crystal; case; functional; remark; initial-state In 1s core-level binding energy shift relative to the In average in the defect-free film [eV]; change in the atom's initial-state In 1s binding energy on introducing the defect [eV]
amorphous InGaZnO4 generated with a cooling rate of 270 K/ps; "In atom (neighbours O at 2.00, 2.10, 2.12, 2.18 and 2.22 Å; nearest metal Ga at 3.06 Å; 2.76 Å from the defect) at interstitial H (charge +1; as a hydroxyl; nearest metals Zn at 2.5 Å, In at 2.8 Å, In at 2.8 Å, Ga at 3.0 Å and In at 3.1 Å)"; DFT-r2SCAN; "not checked against measurements; a learned potential made the glass; without the cell's charged background, about 0.2 eV higher per unit of positive charge; with the core hole its sign may differ"; 0.11; 0.58
amorphous In-Ga-Zn oxide (In:Ga:Zn = 3:1:1); "In atom (bonded to 5 O; 3.94 Å from the defect) at interstitial H (charge +1; as a hydroxyl; nearest metals Ga at 2.5 Å, Zn at 2.6 Å, In at 2.7 Å, In at 2.9 Å and In at 3.1 Å)"; DFT-r2SCAN; "not checked against measurements; a learned potential made the glass; without the cell's charged background, about 0.2 eV higher per unit of positive charge; with the core hole its sign may differ"; -0.11; 0.11